crystal  space group  functional  remark  result
HfBa4S6  R-3c, rhombohedral  r2SCAN+rVV10 shifted to the HSE06 gap  -  real part of the refractive index at 589 nm with the electric field perpendicular to c 2.45; index of refraction for c-polarized light (589 nm) 2.48
Sc8As3Te4S  R-3m, rhombohedral  r2SCAN  metallic, and in good metals electrons carry most of the heat  bulk-to-shear modulus ratio 1.52; longitudinal speed of sound 5.35 km/s; shear sound velocity 3.17 km/s; average sound speed v_avg 3.51 km/s; Debye temperature 370 K; minimum phonon thermal conductivity 0.82 W/m·K
rock-salt SnSb  Fm-3m  r2SCAN+rVV10  -  shortest Sn–Sb distance 3.05 Å
NbZnO3F  C2/m, monoclinic  r2SCAN  -  electron DOS effective mass 5.9 mₑ; effective density of states at the conduction band edge at room temperature 3.6e+20 per cm³; splitting between the lowest and second-lowest conduction bands 0.04 eV; effective mass of holes 4.4 mₑ; valence band DOS mass 11 mₑ; VB effective density of states at room temperature 9.2e+20 per cm³